## W(110) (clean surface), reaction Ru(EtCp)2 → C14H17Ru* + H* (by C-H scission; Ru(EtCp)2 = bis(ethylcyclopentadienyl)ruthenium) at a full inhibitor layer of (dimethylamino)trimethylsilane (bound by SiMe3(NMe2) → SiC5H14N* + ½ H2; 2.0 per nm²), less one molecule per cell,, surface cell area 1.48 nm²
r2SCAN+rVV10 results
remark: other bonds change too
Bader partial charge on the reacting W atom in the transition-state structure: 0.24 e
Bader partial charge on the reacting C atom in the transition-state structure: -0.41 e
Bader partial charge on the reacting H atom in the transition-state structure: -0.12 e